Computed values

Calculations on a Ca substitutional on Ge (Ca_Ge) in orthorhombic germanium monoselenide with DD-RSH-CAM yield a nearest-neighbour Ca–Se distance, charge state 0 of 2.88 Å and an off-center distance of the Ca dopant, charge state 0 of 0.48 Å.